Computed values

According to r²SCAN+rVV10 with HSE06 band edges, Si on Ga's site in wurtzite GaSb in P63mc has a (+1/0) level relative to the valence band maximum of 0.73 eV and a (+1/0) level's depth below the conduction band minimum of 0.01 eV.
At the r²SCAN with HSE06 band edges level, the hydrogen interstitial in LAO in Cmcm, #63 (defect formation energy minimized over growth conditions) shows a formation energy in the +1 charge state with the Fermi level at the valence band maximum of -2.09 eV, a formation energy in the 0 charge state with the Fermi level at the valence band maximum of 2.86 eV and a formation energy in the -1 charge state with the Fermi level at the valence band maximum of 5.83 eV.
At the DFT-HSE06 level, the AgBiZrS4 (110) surface in Imma, #74 (terminated by a half layer of Ag, with S beneath, from the bulk band edges) shows an EA of 4.3 eV.
According to DFT-r2SCAN, the (001) surface of AlTa2O6 in P42/mnm (ending in half a plane of AlO2 over TaO2) has a calculated electronic band gap of the surface of 0.51 eV.
At the r²SCAN+rVV10 level, a neutral bismuth vacancy defect in BiIn2S4 in P4/nnc, #126 (Bi-rich growth conditions) shows an unrelaxed E_form of 4.20 eV.
At the DFT-r2SCAN level, the Sr2LaCu2GaO7 (310) surface in Ima2, #46 (Cu-terminated, with Cu and Sr beneath, from the bulk band edges) shows an EA of 4.2 eV.
At the r²SCAN with HSE06 band edges level, lithium on the magnesium site in ordered Mg0.75Zn0.25O in Pmmm, #47 (1a position with (x, y, z) = (0, 0, 0)) (remark: further charges may be stable) shows a number of unpaired spins in charge state 0 of 1 and a number of unpaired spins in charge state -1 of 0.00.
According to DFT-r2SCAN, the Al2SeO6 (101) surface in Pnnm, #58 (O-terminated, with AlO beneath) has a surface energy of 1.0 J/m^2.
According to DFT-r2SCAN, tin on the gallium site complexed with silicon on the gallium site in zincblende gallium(III) arsenide in F-43m, #216 has a lowest energy found relative to the nearest-neighbour configuration for defects 5.67 Å apart in charge state +2 of -0.07 eV.
At the CCSD(T) embedded in RPA+ level, diffusion of the La_Al-Vac_Al complex in corundum aluminum oxide (q = -3) (remark: The lowest form has the vacancy as far from the guest as the definition allows, so they may repel, and be kept together only by the definition; this method missed its lab check) shows an E_m (3D) of 2.83 eV.
According to DFT-HSE06, the ordered Sn0.25Ge0.5Si0.25 (101) surface in I-42d, #122 (terminated by a half layer of Ge, with Sn beneath, from the bulk band edges) has a valence band maximum below the vacuum level of 4.5 eV.
According to DFT-HSE06, the barium dititanate (001) surface in Pnma, #62 (O-terminated, with Ba beneath, from the bulk band edges) has a valence band maximum below the vacuum level of 7.3 eV.